{"formula": "gaseous V(NtBu)H3", "case": "name: (tert-butylimido)trihydridovanadium", "xc": "ωB97M-V//ωB97X-D3(BJ)", "remark": "not checked against measurements", "vertical electron affinity (VEA) [eV]": 1.14, "AEA [eV]": 1.84}
{"formula": "gaseous MoCl5(OH)", "case": "name: pentachloro(hydroxo)molybdenum", "xc": "ωB97M-V//ωB97X-D3(BJ)", "remark": "not checked against measurements", "vertical electron affinity (VEA) [eV]": 4.62, "AEA [eV]": 4.93}